Pca2_1 ZrO2 (111) slab in vacuum (8 cation layers), polar axis along c, 4 H2O adsorbed on each surface and 1 H⁺ transferred from the positive to the negative surface per 46 Å² cell by LDA on r²SCAN+rVV10 geometries (remark: not checked against measurements; some molecules are loosely bound and turn easily; sensitive to the arrangement of H) -> vacuum level difference between the polar faces (positive minus negative) 0.92 eV